* Al2PBi in I-42d: r2SCAN meta-GGA computed maximum gap around the Fermi energy 1.186 eV, computed gap between the highest occupied and lowest unoccupied levels 1.186 eV
* tetragonal AlCo₂U₂ in P4/mbm, #127, (1 0 0) facet, 14.0 Å slab: DFT (PBEsol) net magnetic moment μ 0.26 Bohr magnetons per atom
* Pt₃Sr₂Zn₆, slab cut parallel to the (101̄0) plane, thickness: approx. 13 Å, indexing: ordered cell: r2SCAN meta-GGA vacuum work function 3.31 eV
* B33 HfPt in Cmcm, neutral Pt vacancy, 24-atom cell, Hf-rich: r2SCAN+SOC (remark: doubtful: it includes the strain energy of another functional's geometry) energy of formation 1.22 eV